DFT results

1. Hf-Al-Ga compound HfAl2Ga [F222, No. 22]: HSEsol (remark: doubtful: it includes the strain energy of another functional's geometry) formation energy referenced to the I4/mmm phases of HfGa3 and HfAl3 2.616 meV/atom